DFT results

Formula; Symmetry; Case; Method; Remark; Result
Al2 C1 N1 Ta4; P-3m1; -; DFT (r2SCAN); -; density of states within about 0.2 eV of the Fermi level 0.251 states/eV per atom
β-Cr2N (10-10); -; 4.1 Å thick layer; hybrid DFT (HSE06); -; density of states within about 0.2 eV of the Fermi level 0.666 states/eV per atom
La2PdCu3As4; P-4m2; -; hybrid DFT (HSE06); -; density of states within about 0.4 eV of the Fermi level 0.182 states/eV per atom
Cs2AgNbS4; P-1; Cd substituting for Ag, 1 in 4; hybrid DFT (HSE06); -; "lattice constant a 14.44 Å; lattice constant b 6.105 Å; lattice constant c 14.44 Å; mean distance from the doped site to its 4 nearest neighbours 2.545 Å; change in volume per atom 1.295 %"
Br6 Cs1 Ge1 Sb1 (11-20); P312; 10.8 Å thick layer; DFT (r2SCAN); -; surface energy 0.10 J/m2
Y2Ni3MnGe4; C222; Pt substituting for Ni (4-fold site), 1 in 9; PBEsol+DMFT; not the ground state; "largest lasting moment of a d shell in the paramagnet 3.022 μB; largest instantaneous moment of a d shell 3.306 μB"
ZnGeO3 ilmenite; -; Au on the Ge site (AuGe), 1 in every 8 substituted; SOGGA; doubtful: it includes the strain energy of another functional's geometry; substitution energy 6.46 eV
Co2 Ge2 Ni1 Pd1; P3m1; -; SevenNet-0 (machine-learned potential); -; lowest optical phonon at the zone centre (negative if imaginary) 70.17 cm⁻¹